rock-salt GaN in Fm-3m, Pt substituting for Ga, 1 in 27 | rev-vdW-DF2 (remark: doubtful: it includes the strain energy of another functional's geometry) | substitution energy 2.49 eV
Pt3In2 in P63/mmc, no. 194, Si_In defect (site 3 of 3), 1 out of 16 | DFT (PBEsol) | substitution energy -0.07 eV
BiInO3 in R3c, no. 161, Ti_Bi defect, 1 out of 8 | PET-OMat-S (machine-learned potential) | substitution energy -3.39 eV
KAuSe2 in P4/mbm, no. 127 | DD-PBE0 | theoretical energy band gap 1.70 eV
ordered InAs0.5Sb0.5 in P4/nmm, no. 129, (100) surface plane, film 11.3 angstroms in thickness | DFT (r2SCAN) (remark: doubtful: it includes the strain energy of another functional's geometry) | γ_surf 0.37 J m⁻²
NiBi2O6 in P42/mnm, no. 136, (001) surface plane, film 4.9 angstroms in thickness | DFT (PBEsol) | γ_surf 1.25 J m⁻²
GaGeSb in R-3m, no. 166, (11-20) surface plane, film 8.4 angstroms in thickness | hybrid DFT (HSE06) (remark: doubtful: it includes the strain energy of another functional's geometry) | γ_surf 0.71 J m⁻²
RuSn2 in I4/mcm, no. 140, (100) surface plane, film 9.5 angstroms in thickness | DFT (PBEsol) | near-Fermi-level density of states (DOS, window half-width ≈ 0.2 eV) 0.767 states/eV per atom